{"compound": "(010) face of NiSi in the MnP structure carrying 0.5 monolayer of its constituent atoms distributed randomly over lattice sites", "system": "averaged over 2 configurations, surface cell area 114 Å²", "method": "r2SCAN", "remark": "not checked against measurements", "k∥-conserving fraction of electron reflection": 0.40, "interband reflection fraction for electrons": 0.60}
{"compound": "an extra Ru atom in amorphous Ta2O5", "system": "charge 0, mean over cells' lowest sites", "method": "r2SCAN", "remark": "this method missed its lab check; a learned potential made the glass", "NN distance around Ru [Å]": 2.03}